DFT results

ZrCrN2 (P4/mmm) by DFT-PBE => ΔH_f -1.04 eV/atom